HSEsol+SOC predicts that O2Pb(100) surface in Pnnm (12.5 Å thick layer) has a calculated smallest direct gap of 1.144 eV.